Computed values

formula, case, functional, remark, "net GPC (Ru, 400 °C) [atoms/nm²]"
Ru deposition on an Ru(0001) substrate by thermal ALD with sequential exposures to RuF5 and then HCHO, "doses: 10 Pa for 2 s then 100 Pa for 10 s, with 5 s purges", a mean-field microkinetic model on r2SCAN+rVV10//rev-vdW-DF2 (worse than guessing on published processes), this model missed its lab check; self-limited growth, 0.69